Task: estimate the r2SCAN+rVV10 result for Ca₄PuSe₅ (I4/mmm, tetragonal).
Answer: mean Bader basin volume (Ca) 13.8 Å³, mean Bader basin volume (Pu) 22.8 Å³ and mean Bader basin volume (Se) 36.1 Å³

Task: estimate the r2SCAN+rVV10 result for K₂LiSrBr₅ (Cmc2₁, orthorhombic).
Answer: mean Bader basin volume (K) 21.9 Å³, mean Bader basin volume (Li) 3.9 Å³, mean Bader basin volume (Sr) 19.3 Å³ and mean Bader basin volume (Br) 43.1 Å³

Q: What does r2SCAN give for ScMg₅Cu₆ (Cmmm, orthorhombic)?
A: The mean Bader basin volume (Sc) is 11.2 Å³, the mean Bader basin volume (Mg) is 5.9 Å³ and the mean Bader basin volume (Cu) is 24.3 Å³.

Task: estimate the r2SCAN result for K₃TaO₄ (Fmm2, orthorhombic).
Answer: mean Bader basin volume (K) 20.2 Å³, mean Bader basin volume (Ta) 11.9 Å³ and mean Bader basin volume (O) 19.2 Å³

Task: estimate the r2SCAN result for Cs₂LiNp₃O₁₂ (R3̄m, rhombohedral).
Answer: mean Bader basin volume (Cs) 39.0 Å³, mean Bader basin volume (Li) 3.1 Å³, mean Bader basin volume (Np) 13.3 Å³ and mean Bader basin volume (O) 16.0 Å³

Q: What does r2SCAN give for NdCo4B4 (P42/n)?
A: The mean Bader basin volume (Nd) is 16.8 Å³, the mean Bader basin volume (Co) is 10.5 Å³ and the mean Bader basin volume (B) is 8.6 Å³.

Task: estimate the r2SCAN result for K₃NbO₃S (P2₁/m, monoclinic).
Answer: mean Bader basin volume (K) 21.5 Å³, mean Bader basin volume (Nb) 12.6 Å³, mean Bader basin volume (O) 20.6 Å³ and mean Bader basin volume (S) 39.9 Å³

Q: What does r2SCAN+rVV10 give for C₆H₈AuN₃ (C2/m, monoclinic)?
A: The mean Bader basin volume (Au) is 26.1 Å³, the mean Bader basin volume (C) is 9.7 Å³, the mean Bader basin volume (N) is 15.2 Å³ and the mean Bader basin volume (H) is 6.3 Å³.

Task: estimate the r2SCAN result for TaNbIr₆ (P4/mmm, tetragonal).
Answer: mean Bader basin volume (Ta) 11.1 Å³, mean Bader basin volume (Nb) 11.0 Å³ and mean Bader basin volume (Ir) 16.1 Å³

Task: estimate the r2SCAN+rVV10 result for NaCdAuTe₂ (Pccm, orthorhombic).
Answer: mean Bader basin volume (Na) 9.7 Å³, mean Bader basin volume (Cd) 23.3 Å³, mean Bader basin volume (Au) 33.7 Å³ and mean Bader basin volume (Te) 40.7 Å³

Q: What does r2SCAN give for La6CoIn2N (P-1)?
A: The mean Bader basin volume (La) is 26.6 Å³, the mean Bader basin volume (Co) is 22.6 Å³, the mean Bader basin volume (In) is 47.7 Å³ and the mean Bader basin volume (N) is 15.4 Å³.

Task: estimate the r2SCAN result for PuPd (Pnma, orthorhombic).
Answer: mean Bader basin volume (Pu) 22.8 Å³ and mean Bader basin volume (Pd) 23.9 Å³